r²SCAN predicts that W2MoGeC4 in P3m1, trigonal (ε_biax = -0.5% in the (11-20) plane) has a lowest optical phonon frequency at Γ (imaginary shown as negative) of 56.46 cm-1.
GGA-PBEsol gives AlSiCN in P3m1 (+2.4% biaxial strain in the (0001) plane, other dimensions held) a strain energy of 19.69 meV/atom and a mean in-plane stress σ∥ (positive = tensile) of 12.10 GPa.
HSEsol gives calcium metatantalate in P4/mmm, tetragonal (same cell size and shape as SrTa2O6) a theoretical band-gap energy of 3.4 eV. When unstrained CaTa2O6 (phase not stated) is measured, the band gap is 4.0 eV.
HSE06+BSE gives ordered Mg0.5Hg0.5O in R-3m, rhombohedral a lowest direct exciton binding energy of 0.694 eV and a real part of the complex refractive index at 589 nm with excitonic effects of 2.398.
Stillinger-Weber (force field) predicts that Zn3SSeTe in Cm, monoclinic (shear strain of +3.38% between the [001] and [010] directions) has a strain energy of 3.387 meV/atom and a shear component of the stress tensor of 1.363 GPa.
HSE06+D3 predicts that hafnium diselenide in R-3m, rhombohedral (ε_biax = -1.5% in the (0001) plane) has a unit-cell parameter a of 3.681 Å, a unit-cell edge length c of 19.59 Å, a crystal density of 7.291 g/cm^3, a ⟨dNN⟩ of 2.648 Å, a minimum distance from Se to its nearest neighbors of 2.648 Å and a longest Se bond length in the first coordination shell of 2.648 Å. In the lab, unstrained HfSe2 (P-3m1) shows a density of 7.46 g/cm³.
OFR2 predicts that lutetium pyrosilicate in Fd-3m, cubic has a mh* (harmonic average over directions) of 1.353 m₀.
GGA-PBEsol predicts that SrInP in P3m1, trigonal has an elastic tensor component C13 of 27.29 GPa, an elastic tensor component C33 of 57.92 GPa, an elastic tensor component C44 of 29.01 GPa, a Poisson's ratio (Hill) of 0.245, a longitudinal acoustic velocity (polycrystalline average) of 4.049 km s⁻¹ and a S-wave velocity of the polycrystalline material of 2.352 km s⁻¹.